{"formula": "Rh2Pt5", "sg": "No. 12", "case": "+2% strain applied along the [100] axis", "xc": "r2SCAN meta-GGA", "volume [Å³ per atom]": 15.0}
{"formula": "KRbCd2Rh2Cl12", "sg": "No. 5", "xc": "GGA-PBEsol", "volume [Å³ per atom]": 28.2}